DFT results

At the LAK on r2SCAN geometries level, an O atom (bonded to 2 In, 1 Ga and 1 Zn; 3.41 Å from the defect) at an O vacancy holding one H (charge +1; as H on metal; the missing O was bonded to 2 In and 2 Zn; nearest metals Zn at 1.8 Å, Zn at 1.8 Å, In at 2.6 Å, In at 2.7 Å and Ga at 2.8 Å) in a-InGaZnO4 model prepared by cooling at 270 K/ps (remark: such values missed their lab check; a learned potential made the glass) shows a C_Q (e²qQ/h) of ¹⁷O of -1.86 MHz.